Li1 P2 [C2/m] / DFT-r2SCAN / formation energy per atom -0.4 eV/atom
S1 Sb1 Y2 [R-3m] / DFT-r2SCAN / net magnetic moment μ 0.0 Bohr magnetons per atom
Ge1 Ni1 Se1 [Pca2_1] / DFT-HSE06 / calculated E_gap 0.0 eV
As1 Cs1 H2 [Amm2] / G0W0 from r2SCAN (with r2SCAN's spin-orbit coupling added) / calculated lowest direct energy gap at the G0W0 level including spin–orbit interaction 3.75 eV / calculated difference between the direct and fundamental band gaps (G0W0+SOC) 0.37 eV
mercury(II) oxide (HgO) [Cmcm] / r2SCAN+rVV10 / volumetric mass density 10.83 g cm⁻³ / cohesive energy 2.19 eV/atom; vs expt.: HgO (Pnma): cohesive energy = 400 kJ/mol, or 2.07 eV per atom (heats of formation); HgO (montroydite, orthorhombic, Pnma): density = 11.14 g/cm³
strontium thiogallate (SrGa2S4) [Cccm] / DFT-r2SCAN / formation energy per atom -1.4 eV/atom
Cd1 K4 P2 [R-3m] / r2SCAN+rVV10 / ε(0) 8
barium tritelluride (BaTe3) [P-42_1m], temperature: 300 / Boltzmann equation in PET-MAD, on a structure that the potential relaxed and DFT didn't / ratio of coherences' conductivity κ_C to total lattice thermal conductivity at 300 K (Boltzmann equation, machine-learned force field) 15 % / Γ_4ph/Γ_total of heat-carrying modes (300 K, BTE, ML potential) 10 % / mean free path above which phonons carry half of the heat at 300 K (Boltzmann transport, machine-learned potential) 6.0 nm
Mg1 Si1 Sr1 [P4/nmm] / DFT-HSE06 / calculated E_gap 0.0 eV
Al3 C3 Y1 [R3m] / r2SCAN+rVV10 / m*_DOS,e 1.40 m_e / electron effective mass in the lightest direction 0.42 m_e / effective electron mass m_n* in the direction of largest mass 0.93 m_e / energy of the next band above the CBM at the same k-point, relative to the CBM 2.21 eV / hole DOS mass 2.31 m_e / effective hole mass m_h* along the direction of smallest mass 0.33 m_e
Cu1 K2 Li1 Te2 [P-4m2], element: Cu / r2SCAN+rVV10, harmonic / min. optical phonon freq. at Γ (DFT-r2SCAN, neg. if imag.) 65 cm^-1 / r2SCAN frequency of the highest-lying Γ phonon before the LO-TO correction 341 cm^-1 / ω_min at cell-doubling q-points (r2SCAN, negative if imaginary) 24 cm^-1 / r2SCAN imaginary soft-mode frequency (most negative value, 0 if none) 0 cm^-1 / highest frequency in the r²SCAN phonon dispersion 343 cm^-1 / r²SCAN mean phonon frequency 134 cm^-1
Au2 O6 Sr3 [Pmmm] / DFT-r2SCAN / r2SCAN electronic dielectric constant 4.04
B3 Co1 V1 [Cmcm] / DFT-r2SCAN / spectral width of the hyperbolic region 0.00 eV / C* 2 / L* 77 / CIELAB a* 2 / b* color value (+ yellow, − blue) -1 / smallest eigenvalue of the plasma frequency tensor 2.70 eV
H2 La1 Li1 O3 [P2_1] / DFT-HSE06 / formation energy per atom -2.2 eV/atom
NaLi2AgSe2 [Ibam] / DFT-HSE06 / calculated smallest direct gap 3.48 eV / volumetric mass density 3.85 g cm⁻³ / decomposition energy (negative if stable) 23 meV per atom
Ba2 F2 Mn2 O1 Se2 [I4/mmm] / DFT-r2SCAN / net magnetic moment μ 0.0 Bohr magnetons per atom